First-principles data

the (110) tetragonal RuIrCuAl surface in P4mm, #99 (6.1 Å film) was studied in PBEsol+DMFT, where its largest long-lived d-shell local moment in the paramagnetic state equals 0.194 μ_B, its maximum instantaneous local moment of a d shell equals 1.543 μ_B and its quasiparticle mass enhancement 1/Z equals 1.103.

Within LDA, a calcium substitutional on potassium in tetragonal KNbO3 (12.5% Ca) is found to have a computed largest energy gap near the Fermi level of 1.601 eV and a computed E_gap (HOMO-LUMO) of 0.000 eV.

Within r2SCAN, a neutral Si vacancy (site 4 of 5) in SiGe in Pmm2 (64-atom cell) is found to have a largest atomic shift in the host crystal of 2.000 angstrom.

Within optB86b-vdW, the (110) surface of Sn3Se4 in C2/m (3.8 Å film) (remark: doubtful: it includes the strain energy of another functional's geometry) is found to have a γ_surf of 0.45 J/m².

Within HSE06, the (100) monoclinic Pd3Ni7 surface in C2/m, #12 (6.4 Å film) (remark: doubtful: the cells may be in different spin or electronic states, so their differences needn't come from the stated change) is found to have a total magnetic moment per atom of 0.78 μB per atom.

Within HSE06, orthorhombic Cs4CdFeF8 in Cmmm, #65 is found to have a formation energy per atom of -2.68 eV per atom.

Within r2SCAN, Pt4Pd4Zn in I4/mmm is found to have a formation energy per atom of -0.18 eV per atom.

Within PBEsol, tetragonal MgYAg2 in P4/mmm, #123 is found to have an atomic volume of 20.5 A^3/atom.